Simulation summary

Q: What does RPBE ΔSCF on r2SCAN+rVV10 geometries give for a C atom (bonded to 2 H and O, and to Si of the surface) of intact adsorbed HCHO on bare CoSi2(111), ending in a Si-Co-Si trilayer (coverage 0.91 per nm²) (remark: its lab check passed, but had no case like this)?
A: The core-level C 1s binding energy (from the Fermi level, calibrated to one measured line) is 285.02 eV.

Task: estimate the PBE0-D3(BJ) on r2SCAN+rVV10 geometries result for the reaction P-O + H2O → P-OH + H-O of one molecule with one P-O bond in B/P co-doped amorphous silica (3 B and 2 P per 14 Si, Si₂₈B₆P₄O₇₅ supercell) (one bond selected for low product energy, r = 1.58 Å, CN(attacked P) = 4 O, CN(leaving O) = 1 P + 1 Si, angle at the leaving atom 122°) (remark: not checked against measurements; the glass is a bond-switching model).
Answer: energy of the molecule beside the bond before it reacts (relative to the free gas and the empty glass) -0.49 eV